| Formula | Space group | Case | Theory | Remark | Result |
|---|---|---|---|---|---|
| EuAuTeF | P4/nmm, #129 | - | GGA-PBEsol | - | DOS within ~0.2 eV of EF 1.816 states/eV per atom; spin polarization near the Fermi level 98.95 %; VRH shear modulus G 13.60 GPa; VRH Young's modulus 38.02 GPa; C11 96.55 GPa; C12 51.38 GPa |
| Sc₂PdCu₂ | I4/mmm, #139 | - | HSE | - | DOS within ~0.2 eV of EF 0.397 states/eV per atom |
| inverse Heusler Fe₂CoGe | - | uniaxial strain ε = +1% along [001] | rMS-RPBEl | - | DOS within ~0.2 eV of EF 0.424 states/eV per atom; ⟨vF⟩ 4.073 10⁵ m/s; spin polarization near the Fermi level 36.95 %; maximum local spin moment 2.704 μB |
| Y₂CoNi₄Si₃ | P4̄m2, #115 | - | AM05 | - | DOS within ~0.2 eV of EF 0.839 states/eV per atom; spin polarization near the Fermi level -21.29 %; maximum local spin moment 1.418 μB |
| Zr₃TiO | Pm3̄m, #221 | - | GGA-PBEsol | - | DOS within ~0.2 eV of EF 0.840 states/eV per atom |
| LaPd₅Al₄ | P4/mmm, #123 | - | HSE | - | DOS within ~0.2 eV of EF 0.295 states/eV per atom |
| Nb₂Rh₃ | Immm, #71 | - | GGA-PBEsol | - | DOS within ~0.2 eV of EF 0.899 states/eV per atom |
| FeSi₂ | I4/mmm, #139 | - | TM | - | DOS within ~0.2 eV of EF 0.785 states/eV per atom; ⟨vF⟩ 2.695 10⁵ m/s; spin polarization near the Fermi level -55.91 %; maximum local spin moment 0.698 μB; structural energy difference relative to the Cmce form 230.1 meV per atom |
| CdV₂S₆ | C2/m, #12 | - | MS0 | doubtful | DOS within ~0.2 eV of EF 0.276 states/eV per atom |
| DyLi2Pb | Fm-3m | on the lattice of DyPd2Pb | PBEsol+SOC | - | DOS within ~0.2 eV of EF 1.878 states/eV per atom; maximum local spin moment 4.382 μB; maximum absolute local orbital moment 3.176 μB |
| Sc₅In₃ | I4/mmm, #139 | - | GGA-PBEsol | - | DOS within ~0.2 eV of EF 1.314 states/eV per atom; structural energy difference relative to the P4/mmm form -2.23 meV per atom |
| ordered TaPtSi₀.₅Ge₀.₅ | Pm, #6 | - | HSE | - | DOS within ~0.2 eV of EF 0.263 states/eV per atom |
| MgZr₃N₄ | Pm3̄m, #221 | - | rSCAN | - | DOS within ~0.2 eV of EF 0.161 states/eV per atom |
| NiGaPb₂O₆ | R3, #146 | - | TM | - | DOS within ~0.2 eV of EF 0.307 states/eV per atom; spin polarization near the Fermi level 7.03 %; maximum local spin moment 1.605 μB |
| Nb4Mo3Ir2 | P-3m1 | - | vdW-DF-cx | - | DOS within ~0.2 eV of EF 0.915 states/eV per atom |
| Ti4InSiN2 | P-6m2 | - | r2SCAN+rVV10 | - | DOS within ~0.2 eV of EF 0.508 states/eV per atom |
| LaZn₂GaAl | Imm2, #44 | - | GGA-PBEsol | - | DOS within ~0.2 eV of EF 0.291 states/eV per atom |
| Ba₂LiAuIn₄ | Amm2, #38 | - | GGA-PBEsol | - | DOS within ~0.2 eV of EF 0.539 states/eV per atom |
| NiCoSi | P4/nmm, #129 | - | mBEEF | - | DOS within ~0.2 eV of EF 0.626 states/eV per atom; spin polarization near the Fermi level -59.99 %; maximum local spin moment 0.837 μB |
| PdPt₅Ge₃ | Amm2, #38 | - | PBEsol+SOC | - | DOS within ~0.2 eV of EF 0.222 states/eV per atom |
| Ti₂BiSb₃ | Fmm2, #42 | (001) in-plane biaxial strain of +1%, no out-of-plane cell relaxation | r²SCAN | - | DOS within ~0.2 eV of EF 0.313 states/eV per atom; elastic strain energy 2.562 meV per atom; half-trace of the in-plane stress tensor (compression negative) 1.971 GPa |
| MoCu₃Se₄ | P4̄3m, #215 | - | GGA-PBEsol | - | DOS within ~0.2 eV of EF 0.841 states/eV per atom; VRH shear modulus G 17.17 GPa; VRH Young's modulus 44.42 GPa; C11 56.70 GPa; C12 25.37 GPa; C44 18.26 GPa |
| Cr₂FeGaN | P4/mmm, #123 | +2.4% biaxial strain parallel to (001) | GGA-PBEsol | - | DOS within ~0.2 eV of EF 0.876 states/eV per atom; spin polarization near the Fermi level -1.91 %; maximum local spin moment 1.377 μB; magnetocrystalline anisotropy energy (positive for an easy axis) -0.008 meV per atom; magnetocrystalline anisotropy energy density (positive for an easy axis) -0.119 MJ/m³; orbital moment of the most magnetic element 0.061 μB |
| MoCu₂ | I4/mmm, #139 | - | r2SCAN+D3(BJ) | - | DOS within ~0.2 eV of EF 0.604 states/eV per atom; ⟨vF⟩ 5.532 10⁵ m/s |